1. gas-phase reaction La(OEt)3 → La(OH)(OEt)2 + C2H4: ωB97M-V//PBE0-D3(BJ) (remark: not checked against measurements) reaction enthalpy at 298 K 56.8 kJ/mol, Gibbs energy of reaction at 298 K and 1 bar 10 kJ/mol, Gibbs energy of reaction at 500 K and 1 bar -24 kJ/mol, Gibbs energy of reaction at 700 K and 1 bar -59 kJ/mol
2. the gas-phase reaction HfCpCl3 + Si(NH2)3 → HfCpCl2 + SiCl(NH2)3, second reactant: a molecular model of a K centre, which is a threefold Si with an unpaired electron; surface modeled: silicon nitride: ωB97M-V//ωB97X-D3(BJ) (remark: not checked against measurements; strong spin-orbit coupling is left out) reaction enthalpy at 298 K -22.4 kJ/mol, Gibbs energy of reaction at 100 °C and 1 bar -19.5 kJ/mol, Gibbs energy of reaction at 200 °C and 1 bar -18.7 kJ/mol, Gibbs energy of reaction at 300 °C and 1 bar -17.8 kJ/mol, Gibbs energy of reaction at 400 °C and 1 bar -16.8 kJ/mol
3. gas-phase reaction CH3CH(CH3)NCCHNC(CH3)CH3 → CH3C(CH3)NCHCN + CH3CHCH3: r2SCAN+rVV10//PBE0-D3(BJ) (remark: not checked against measurements) reaction enthalpy at 298 K 162.3 kJ/mol
4. gas-phase reaction Al(C2H5)2(CH3O) → AlH(C2H5)(CH3O) + C2H4: r2SCAN+rVV10//PBE0-D3(BJ) (remark: the same calculation in ωB97M-V missed its lab check) reaction enthalpy at 298 K 127.9 kJ/mol
5. the gas-phase reaction Hf(CH3CH2NCH3)4 + SiH3OH → Hf(CH3CH2NCH3)3(OSiH3) + CH3CH2NHCH3, second reactant: a molecular model of a lone silanol, in its smallest model; surface modeled: silica: r2SCAN-D4//ωB97X-D3(BJ) (remark: not checked against measurements) reaction enthalpy at 298 K -106.7 kJ/mol
6. protolytic cleavage of a ligand from Zn(C2H5)2 by CH3CH(CH3)OH yielding Zn(CH3CH(CH3)O)(C2H5) and C2H6 in the gas phase: r2SCAN-D4//ωB97X-D3(BJ) reaction enthalpy at 298 K -84.7 kJ/mol
7. gas-phase reaction WOCl4 + H2 → W(O)HCl3 + HCl: ωB97M(2)//PBE0-D3(BJ) (remark: not checked against measurements) reaction enthalpy at 298 K 66.3 kJ/mol
8. gas-phase reaction HfCl4 + SiH3NHSiH3 → Hf(N(SiH3)2)Cl3 + HCl, second reactant: a molecular model of an imide bridge; surface modeled: silicon nitride: PW6B95-D3(BJ)//ωB97X-D3(BJ) (remark: not checked against measurements) reaction enthalpy at 298 K 53.0 kJ/mol
9. gas-phase reaction W(C6H6)2 → W(cyclo[CCHCHCHCHCH])(C6H6) + H: PBE0-D3(BJ) (remark: not checked against measurements) reaction enthalpy at 298 K 395.4 kJ/mol, reaction entropy at 298 K and 1 bar 141 J/(mol K)
10. ScCl3 + SiHCl3 → Sc(SiCl3)Cl2 + HCl (silylation, gas phase): PBE0-D3(BJ)//ωB97X-D3(BJ) (remark: not checked against measurements) reaction enthalpy at 298 K 139.4 kJ/mol
11. gas-phase reaction W(OtBu)6 + H2O → W(OH)(OtBu)5 + tBuOH: ωB97M(2)//PBE0-D3(BJ) (remark: not checked against measurements) reaction enthalpy at 298 K 1.1 kJ/mol
12. gas-phase reaction Si3H8 + H2O → SiH(SiH3)2(OH) + H2: ωB97M(2)//PBE0-D3(BJ) reaction enthalpy at 298 K -54.8 kJ/mol
13. the gas-phase protolysis Ru(EtCp)(dmpd) + N2H4 → Ru(NH2NH)(dmpd) + EtCpH, EtCpH: 1-ethylcyclopentadiene, dmpd: 2,4-dimethylpentadienyl: r2SCAN-D4//ωB97X-D3(BJ) (remark: the same calculation in ωB97M-V missed its lab check on transition metals' reaction enthalpies) reaction enthalpy at 298 K 170.6 kJ/mol
14. gas-phase reaction Sn(OtBu)4 + HF → SnF(OtBu)3 + tBuOH: ωB97M(2)//PBE0-D3(BJ) (remark: not checked against measurements) reaction enthalpy at 298 K -22.0 kJ/mol
15. gas-phase reaction Ti(CH3)2Cp2 → TiCp2 + C2H6: r2SCAN+rVV10//PBE0-D3(BJ) (remark: not checked against measurements) reaction enthalpy at 298 K 36.6 kJ/mol
16. gas-phase reaction Zr(iBu)(NMe2)3 → ZrH(NMe2)3 + Me2C=CH2: CCSD(T)//PBE0-D3(BJ) (remark: not checked against measurements) reaction enthalpy at 298 K 100.0 kJ/mol
17. the gas-phase reaction Sr(hfac)2 + H2O → Sr(OH)(hfac) + Hhfac, hfac: hexafluoroacetylacetonato: PBE0-D3(BJ) (remark: not checked against measurements) reaction enthalpy at 298 K 147.8 kJ/mol, reaction entropy at 298 K and 1 bar 56 J/(mol K)
18. gas-phase reaction Si(CH3)2(N(CH3)2)2 + cyclo[OSiH2OSiH2] → Si(CH3)2(N(CH3)2)(OSiH2OSiH2N(CH3)2), second reactant: a molecular model of a siloxane ring of two Si; surface modeled: silica: PW6B95-D3(BJ)//ωB97X-D3(BJ) (remark: not checked against measurements) reaction enthalpy at 298 K -161.0 kJ/mol
19. the gas-phase protolysis Rh(acac)3 + CH3OH → Rh(CH3O)(acac)2 + Hacac, Hacac: acetylacetone (enol), acac: acetylacetonate: PBE0-D3(BJ)//ωB97X-D3(BJ) (remark: the same calculation in ωB97M-V missed its lab check on transition metals' reaction enthalpies) reaction enthalpy at 298 K 142.8 kJ/mol
20. the gas-phase reaction MoO2Br2 + SiH(OSiH3)3 → Mo(OSi(OSiH3)3)(OH)Br2, second reactant: a molecular model of a hydride; surface modeled: silica: ωB97M-V//ωB97X-D3(BJ) (remark: not checked against measurements; the new group bends back onto the metal, which a surface may not allow) reaction enthalpy at 298 K -161.2 kJ/mol, Gibbs energy of reaction at 100 °C and 1 bar -96.7 kJ/mol, Gibbs energy of reaction at 200 °C and 1 bar -78.5 kJ/mol, Gibbs energy of reaction at 300 °C and 1 bar -60.4 kJ/mol, Gibbs energy of reaction at 400 °C and 1 bar -42.4 kJ/mol
21. gas-phase reaction NbMe5 + NH3 → NbMe4(NH2) + CH4: PBE0-D3(BJ) (remark: not checked against measurements) reaction enthalpy at 298 K -99.0 kJ/mol, reaction entropy at 298 K and 1 bar -12 J/(mol K)
22. gas-phase reaction MoOBr → MoBr + O: ωB97M(2)//PBE0-D3(BJ) (remark: not checked against measurements) reaction enthalpy at 298 K 627.8 kJ/mol
23. gas-phase abstraction Ir(MeCp)(chd) + OH → Ir(cyclo[C(CH2)CHCHCHCH])(chd) + H2O, chd: 1,3-cyclohexadiene: PBE0-D3(BJ)//ωB97X-D3(BJ) (remark: the same calculation in ωB97M-V missed its lab check on transition metals' reaction enthalpies) reaction enthalpy at 298 K -106.4 kJ/mol
24. gas-phase reaction Al(CH3CH(CH2)CH3)2(Me-amd) → Al(CH3CH(CH2)CH3)(Me-amd) + CH3CH(CH2)CH3, Me-amd: N,N'-dimethylacetamidinate: RPBE//PBE0-D3(BJ) (remark: not checked against measurements) reaction enthalpy at 298 K 268.3 kJ/mol
25. MoOCl4 + SiH4 → MoO(SiH3)Cl3 + HCl (silylation, gas phase): CCSD(T)//ωB97X-D3(BJ) (remark: not checked against measurements) reaction enthalpy at 298 K 21.1 kJ/mol
26. the gas-phase ligand exchange GeCl4 + AlH(CH3)2 → GeHCl3 + Al(CH3)2Cl: PBE0-D3(BJ)//ωB97X-D3(BJ) (remark: not checked against measurements) reaction enthalpy at 298 K -113.2 kJ/mol
27. gas-phase reaction GaCl2(NHMe) → GaHCl2 + HN=CH2: PBE0-D3(BJ) (remark: not checked against measurements) reaction enthalpy at 298 K 153.2 kJ/mol, reaction entropy at 298 K and 1 bar 153 J/(mol K)
28. gas-phase reaction P(OiPr)3 + H2O → P(OH)(OiPr)2 + iPrOH: CCSD(T)//PBE0-D3(BJ) (remark: not checked against measurements) reaction enthalpy at 298 K 15.0 kJ/mol
29. gas-phase reaction SiH3(NiPr2) → SiH2 + HNiPr2: r2SCAN-D4//PBE0-D3(BJ) (remark: not checked against measurements) reaction enthalpy at 298 K 278.6 kJ/mol
30. gas-phase ligand exchange Rh(cod)Cp + AlH3 → RhH(cod) + AlH2Cp, cod: 1,5-cyclooctadiene: PBE0-D3(BJ)//ωB97X-D3(BJ) (remark: not checked against measurements) reaction enthalpy at 298 K 116.4 kJ/mol
31. the gas-phase reaction InH2(OMe) → InH3 + HCHO: PBE0-D3(BJ) (remark: not checked against measurements) reaction enthalpy at 298 K 128.3 kJ/mol, reaction entropy at 298 K and 1 bar 130 J/(mol K)
32. gas-phase reaction B(NEt2)3 + NH3 → B(NH2)(NEt2)2 + HNEt2: ωB97M-V//PBE0-D3(BJ) (remark: not checked against measurements) reaction enthalpy at 298 K -1.5 kJ/mol, Gibbs energy of reaction at 298 K and 1 bar -16 kJ/mol, Gibbs energy of reaction at 500 K and 1 bar -30 kJ/mol, Gibbs energy of reaction at 700 K and 1 bar -43 kJ/mol